Calculated properties

## reaction RhCp(CO)2* → Rh(cyclo[CCHCHCHCH])(CO)2* + H* on Rh(111) precovered with 7.6 CO per nm², supercell area of 1.57 nm²
RPBE//rev-vdW-DF2 results
energy barrier for the surface reaction from the adsorbed initial state: 1.58 eV
apparent activation energy relative to the gas-phase reactant: 1.52 eV
transition-state energy relative to that on the clean surface, both referenced to the gas phase: 1.77 eV

## TaN (tantalum mononitride) (P-62m), substitutional W on the Ta site (W(Ta)), lowest of the nonequivalent sites, elemental-reference or zero-vacancy-energy bounds for the rich limits, equilibrium with other compounds disregarded
DFT (r2SCAN) results
remark: not checked against measurements; may not be converged with the cell's size
heat of solution of bulk tungsten at the Ta-rich limit: 2.00 eV
heat of solution of bulk tungsten at the N-rich limit: -0.70 eV

## MoN (molybdenum mononitride) (Pnma), Li at an interstitial site (Li(i))
RPBE on r2SCAN geometries results
remark: not checked against measurements; the perfect host can distort, which makes this less sure
dissolution energy of Li, referenced to bulk Li: 2.61 eV

## monoclinic ZrO2 (P21/c), Ta on Zr's site next to interstitial H, charge +1, spin 1/2, about C1 symmetry, nucleus: H with 1 O at 0.98 Å and 1 Ta at 2.36 Å, part of the defect, 2.36 Å from the atom with the most spin
DD-PBE0 on HSE06 geometries results
remark: this charge is never the stable one
¹H Fermi contact coupling: 19.6 MHz
¹H anisotropic hyperfine constant b (A∥ = a + 2b): 4.55 MHz
Voronoi spin population of the atom: 0.020 electrons

## bare Ni(111) surface, ordered monolayer of the alcohol C8H18O (R-OH → RO* + ½ H2, R = octyl)
rev-vdW-DF2 results
remark: not checked against measurements; a small difference, which magnifies errors
reaction energy ΔE_r per molecule inserted into the monolayer (from 3.85 to 4.81 molecules/nm², negative if downhill): -1.0 eV
reaction energy ΔE_r per molecule inserted into the monolayer (from 4.81 to 5.50 molecules/nm², negative if downhill): 0.0 eV

## ion-pair production in the gas phase (e + HfF4(OH2) → H2O⁺ + HfF4⁻ + e)
CCSD(T)//ωB97X-D3(BJ) results
remark: not checked against measurements
0 K thermochemical limit for the reaction: 12.88 eV

## gas-phase oxidative addition TaHCp2 + CH4 → TaH2(CH3)Cp2
PBE0-D3(BJ)//ωB97X-D3(BJ) results
remark: the same calculation in ωB97M-V missed its lab check on activation energies; strong spin-orbit coupling is left out
activation enthalpy at 298 K relative to the separated reactants on the singlet surface: 24.2 kJ/mol

## diamond-cubic Ge (Fd-3m), Al on Ge's site next to S on Ge's site, in its lowest form at each charge
hybrid DFT (HSE06) results
remark: a charge isn't stable at this strain
E_v-referenced 0/-1 charge-state transition energy at +2% biaxial strain in the (001) plane, most favourable orientation: 0.455 eV

## amorphous In-Zn mixed oxide with a molar In-to-Zn ratio of 5:1, In atom (bonded to 6 O at 2.04 to 2.36 Å), pristine, quenched model 3
LAK on r2SCAN geometries results
remark: such values missed their lab check, which had only other elements; a learned potential made the glass
C_Q (e²qQ/h) of ¹¹⁵In: -187 MHz

## AlI3 adsorbed on Al/Ir-terminated IrAl(110) precovered with 2.9 PF3 per nm², 1.02 nm² cell
RPBE//rev-vdW-DF2 results
remark: the same calculation in rev-vdW-DF2 missed its lab check on clean surfaces; an adsorbed state may be short-lived
adsorption energy ΔE_ads (exothermic negative): -0.74 eV

## monoclinic hafnium dioxide, complex formed by substitutional C on the O site and substitutional Sr on the Hf site (C(O)–Sr(Hf)), charge -1, spin 1/2, on the O site with 3 Hf at a mean 2.08 Å, about C1 symmetry, nucleus: O with 1 C at 1.47 Å and 3 Hf at 2.19 to 2.24 Å, 1.47 Å from the atom with the most spin
r2SCAN on HSE06 geometries results
¹⁷O quadrupolar coupling constant C_Q: -7.14 MHz
Voronoi spin population of the atom: 0.070 electrons

## amorphous Ga-Zn oxide (Ga:Zn = 5:1), O atom (bonded to 2 Ga and 1 Zn; 3.30 Å from the defect) at an O vacancy (charge +2; the missing O was bonded to 3 Ga; nearest metals Ga at 2.0 Å, Ga at 2.2 Å, Ga at 2.2 Å, Ga at 3.1 Å and Ga at 3.6 Å)
DFT (r2SCAN) results
remark: such values missed their lab check; a learned potential made the glass
¹⁷O quadrupolar coupling constant C_Q: 5.98 MHz
asymmetry η_Q of the quadrupole coupling tensor: 0.36